Simulation summary

We ran r²SCAN+rVV10 on Ca2Pt2Cd [Immm, no. 71] and found that its hyperbolic bandwidth is 0.00 eV, its C* is 5, its lightness index L* is 73, its a* (CIE 1976 L*a*b*) is -3, its CIELAB yellow-blue coordinate b* is 4 and its smallest principal value of ħω_p is 4.25 eV.
When Li2PtGe [F-43m, no. 216] is calculated with r²SCAN, the hyperbolic bandwidth is 0.00 eV, the C* is 32, the lightness index L* is 90, the a* (CIE 1976 L*a*b*) is -2, the CIELAB yellow-blue coordinate b* is 32 and the smallest principal value of ħω_p is 7.49 eV.
We ran r²SCAN on Hf3Rh4 [R-3, no. 148] and found that its hyperbolic bandwidth is 0.00 eV, its C* is 4, its lightness index L* is 74, its a* (CIE 1976 L*a*b*) is 3, its CIELAB yellow-blue coordinate b* is 3 and its smallest principal value of ħω_p is 2.61 eV.
When CuBi [Pmma, no. 51] is calculated with r²SCAN, the hyperbolic bandwidth is 0.00 eV, the C* is 3, the lightness index L* is 81, the a* (CIE 1976 L*a*b*) is 2, the CIELAB yellow-blue coordinate b* is -2 and the smallest principal value of ħω_p is 2.33 eV.
When LiMgPt2Sb2 [I-42d] is calculated with r²SCAN, the hyperbolic bandwidth is 0.00 eV, the C* is 56, the lightness index L* is 84, the a* (CIE 1976 L*a*b*) is 2, the CIELAB yellow-blue coordinate b* is 56 and the smallest principal value of ħω_p is 6.22 eV.
When CaAu6P2 [I4/mmm, no. 139] is calculated with r²SCAN+rVV10, the hyperbolic bandwidth is 0.00 eV, the C* is 1, the lightness index L* is 77, the a* (CIE 1976 L*a*b*) is 1, the CIELAB yellow-blue coordinate b* is 0.00 and the smallest principal value of ħω_p is 4.33 eV.
We ran r²SCAN on Ba2Ca2Hg [I4/mmm, no. 139] and found that its hyperbolic bandwidth is 0.00 eV, its C* is 12, its lightness index L* is 80, its a* (CIE 1976 L*a*b*) is 12, its CIELAB yellow-blue coordinate b* is -3 and its smallest principal value of ħω_p is 2.37 eV.
When Y7Ir2Se2 [Imm2, no. 44] is calculated with r²SCAN+rVV10, the hyperbolic bandwidth is 0.00 eV, the C* is 8, the lightness index L* is 70, the a* (CIE 1976 L*a*b*) is 3, the CIELAB yellow-blue coordinate b* is 7 and the smallest principal value of ħω_p is 0.85 eV.
We ran r²SCAN on LuAl2B6 [P6/mmm, no. 191] and found that its hyperbolic bandwidth is 0.00 eV, its C* is 17, its lightness index L* is 70, its a* (CIE 1976 L*a*b*) is 7, its CIELAB yellow-blue coordinate b* is 15 and its smallest principal value of ħω_p is 5.71 eV.
We ran r²SCAN on Mg4Pt3Sb4 [P-43m] and found that its hyperbolic bandwidth is 0.00 eV, its C* is 21, its lightness index L* is 57, its a* (CIE 1976 L*a*b*) is 21, its CIELAB yellow-blue coordinate b* is -1 and its smallest principal value of ħω_p is 3.32 eV.
When BaInGa [C2/m, no. 12] is calculated with r²SCAN, the hyperbolic bandwidth is 0.00 eV, the C* is 3, the lightness index L* is 81, the a* (CIE 1976 L*a*b*) is 1, the CIELAB yellow-blue coordinate b* is -2 and the smallest principal value of ħω_p is 1.70 eV.
We ran r²SCAN on Hf2InB2 [P-6m2, no. 187] and found that its hyperbolic bandwidth is 0.00 eV, its C* is 1, its lightness index L* is 73, its a* (CIE 1976 L*a*b*) is 1, its CIELAB yellow-blue coordinate b* is 0.00 and its smallest principal value of ħω_p is 2.24 eV.
We ran r²SCAN on SrBi [P63/mmc] and found that its hyperbolic bandwidth is 0.00 eV, its C* is 5, its lightness index L* is 70, its a* (CIE 1976 L*a*b*) is 0.00, its CIELAB yellow-blue coordinate b* is 5 and its planar-surface αs is 64 %.
When IrGaGe [F-43m, no. 216] is calculated with r²SCAN, the hyperbolic bandwidth is 0.00 eV, the C* is 10, the lightness index L* is 74, the a* (CIE 1976 L*a*b*) is 7, the CIELAB yellow-blue coordinate b* is -7 and the smallest principal value of ħω_p is 7.18 eV.
When LuSiI [P-3m1, no. 164] is calculated with r²SCAN+rVV10, the hyperbolic bandwidth is 1.54 eV, the C* is 19, the lightness index L* is 68, the a* (CIE 1976 L*a*b*) is 7, the CIELAB yellow-blue coordinate b* is 17 and the smallest principal value of ħω_p is 0.60 eV.
We ran r²SCAN on Sb5Te4 [P-3m1] and found that its hyperbolic bandwidth is 0.00 eV, its C* is 2, its lightness index L* is 90, its a* (CIE 1976 L*a*b*) is 0.00, its CIELAB yellow-blue coordinate b* is -2 and its smallest principal value of ħω_p is 3.08 eV.
When ScAl2 [P63/mmc, no. 194] is calculated with r²SCAN, the hyperbolic bandwidth is 0.00 eV, the C* is 3, the lightness index L* is 81, the a* (CIE 1976 L*a*b*) is 0.00, the CIELAB yellow-blue coordinate b* is 3 and the smallest principal value of ħω_p is 3.96 eV.
We ran r²SCAN on BaRu2Sb2 [I4/mmm] and found that its hyperbolic bandwidth is 0.00 eV, its C* is 13, its lightness index L* is 74, its a* (CIE 1976 L*a*b*) is -4, its CIELAB yellow-blue coordinate b* is 12 and its smallest principal value of ħω_p is 2.88 eV.
When BaIn3Ge [I4mm, no. 107] is calculated with r²SCAN, the hyperbolic bandwidth is 0.00 eV, the C* is 2, the lightness index L* is 83, the a* (CIE 1976 L*a*b*) is -1, the CIELAB yellow-blue coordinate b* is -1 and the smallest principal value of ħω_p is 1.85 eV.
We ran r²SCAN on Sr2Cu2O5 [Pbam, no. 55] and found that its hyperbolic bandwidth is 0.00 eV, its C* is 3, its lightness index L* is 75, its a* (CIE 1976 L*a*b*) is -2, its CIELAB yellow-blue coordinate b* is -1 and its planar-surface αs is 53 %.
We ran r²SCAN on LiMg2In2 [C2/m] and found that its hyperbolic bandwidth is 0.00 eV, its C* is 5, its lightness index L* is 89, its a* (CIE 1976 L*a*b*) is -2, its CIELAB yellow-blue coordinate b* is -4 and its smallest principal value of ħω_p is 5.86 eV.
When Pt2ZnAl3 [Pn-3m] is calculated with r²SCAN+rVV10, the hyperbolic bandwidth is 0.00 eV and the smallest principal value of ħω_p is 6.96 eV.
We ran r²SCAN+rVV10 on In3Se4 [R-3m, no. 166] and found that its hyperbolic bandwidth is 0.81 eV, its C* is 8, its lightness index L* is 60, its a* (CIE 1976 L*a*b*) is -3, its CIELAB yellow-blue coordinate b* is -8 and its smallest principal value of ħω_p is 1.20 eV.
When KNi2In9 [P6/mmm] is calculated with r²SCAN, the hyperbolic bandwidth is 0.00 eV, the C* is 2, the lightness index L* is 85, the a* (CIE 1976 L*a*b*) is 2, the CIELAB yellow-blue coordinate b* is 0.00 and the smallest principal value of ħω_p is 3.49 eV.
When Zr2SiSb3 [P4/nmm, no. 129] is calculated with r²SCAN+rVV10, the hyperbolic bandwidth is 0.00 eV, the C* is 3, the lightness index L* is 79, the a* (CIE 1976 L*a*b*) is -1, the CIELAB yellow-blue coordinate b* is 3 and the smallest principal value of ħω_p is 1.26 eV.
When YGaC3 [P6/mmm, no. 191] is calculated with r²SCAN, the hyperbolic bandwidth is 0.00 eV, the C* is 4, the lightness index L* is 76, the a* (CIE 1976 L*a*b*) is -2, the CIELAB yellow-blue coordinate b* is 3 and the smallest principal value of ħω_p is 2.73 eV.
We ran r²SCAN on SrNiSn2 [Cmcm, no. 63] and found that its hyperbolic bandwidth is 0.00 eV, its C* is 3, its lightness index L* is 71, its a* (CIE 1976 L*a*b*) is 3, its CIELAB yellow-blue coordinate b* is -1 and its smallest principal value of ħω_p is 3.85 eV.
We ran r²SCAN on CsBaSn4 [F-43m, no. 216] and found that its hyperbolic bandwidth is 0.00 eV, its C* is 16, its lightness index L* is 83, its a* (CIE 1976 L*a*b*) is 1, its CIELAB yellow-blue coordinate b* is 16 and its smallest principal value of ħω_p is 5.82 eV.
We ran r²SCAN+rVV10 on Ag4VO4 [I-4, no. 82] and found that its hyperbolic bandwidth is 0.59 eV, its C* is 10, its lightness index L* is 54, its a* (CIE 1976 L*a*b*) is 1, its CIELAB yellow-blue coordinate b* is -10 and its smallest principal value of ħω_p is 1.08 eV.
When Ca3Mg2Au2P4 [P-3m1, no. 164] is calculated with r²SCAN+rVV10, the hyperbolic bandwidth is 0.00 eV, the C* is 8, the lightness index L* is 69, the a* (CIE 1976 L*a*b*) is -8, the CIELAB yellow-blue coordinate b* is 2 and the planar-surface αs is 67 %.
We ran r²SCAN on BaAl6Ge2 [P4/mmm] and found that its hyperbolic bandwidth is 0.14 eV, its C* is 6, its lightness index L* is 82, its a* (CIE 1976 L*a*b*) is 5, its CIELAB yellow-blue coordinate b* is -4 and its smallest principal value of ħω_p is 3.38 eV.
When ReRuP [Pnma, no. 62] is calculated with r²SCAN, the hyperbolic bandwidth is 0.00 eV, the C* is 4, the lightness index L* is 82, the a* (CIE 1976 L*a*b*) is -1, the CIELAB yellow-blue coordinate b* is 4 and the planar-surface αs is 42 %.